Computed values

| formula | symmetry | system | theory | remark | result |
|---|---|---|---|---|---|
| Hf₀.₅Zr₀.₅O₂ on SiO₂ (both amorphous) | - | Zr atom (bonded to 5 O at 1.94 to 2.16 Å; 2.0 Å from the defect's centre; 1.3 Å into the amorphous Hf0.5Zr0.5O2 from the interface) at an O vacancy (charge +2; 0.3 Å into the amorphous Hf0.5Zr0.5O2 from the interface) in a stack | HSE06 ΔSCF | atoms' shifts narrowly missed their lab check; one small model of the interface; includes a wider rearrangement of the stack; atoms move off their sites | Zr 3d core-electron binding energy shift (ΔCEBE), zeroed at the interior average of the amorphous Hf₀.₅Zr₀.₅O₂ film without the defect 0.95 eV |
| ZrO₂ on Al₂O₃ (both amorphous) | - | Zr atom (bonded to 6 O at 2.03 to 2.22 Å; 3.3 Å from the defect's centre; 3.7 Å into the amorphous ZrO2 from the interface) at an O vacancy (charge -2; 4.2 Å into the amorphous ZrO2 from the interface) in a stack | r2SCAN ΔSCF on HSE06 geometries | atoms' shifts narrowly missed their lab check; one small model of the interface | Zr 3d core-level shift relative to the same atom in the defect-free structure -1.80 eV |
| tetragonal ZrSiO₄ | I4₁/amd | v_Zr–v_O pair, charge 0, atom: Zr with 7 O at 1.97 to 2.24 Å, 3.7 Å from the defect | PBEsol ΔSCF on r2SCAN geometries | such values missed their lab check, which had only other elements | Zr 3d core-level binding energy shift from the defect-free crystal -0.27 eV |
| hexagonal La₂O₃ | P3̄m1 | Oᵢ–Zr_La pair, charge +1, on the O site with 6 La at 2.73 Å, atom: Zr with 6 O at 2.08 to 2.27 Å, part of the defect | PBEsol ΔSCF on r2SCAN geometries | such values missed their lab check, which had only other elements | ΔEB(Zr 3d) relative to Zr_La (q = +1) -0.04 eV |